Calculated properties

Calculations on a surface Hf atom (bonded to 4 O and 2 F, and to Br of the adsorbate; 0.9 Å below the adsorbate-free surface's top heavy atom) beside reacted HBr (split into Br (on Hf) and H (on O)) on F-terminated monoclinic HfO2(001) (7.6 bridging F/nm²) (coverage 0.95 per nm²) with PBEsol ΔSCF on r2SCAN+rVV10 geometries (remark: its lab check passed, but had no case like this; one of several forms of this termination; the surface is metastable, as it has a lower form; its calibration, in a metal, may not carry over; other products may be lower; less sure for a transition metal in a compound) yield a Hf 4f7/2 core ionization energy (relative to the vacuum level of the surface with no adsorbate, calibrated using one experimental peak) of 22.58 eV.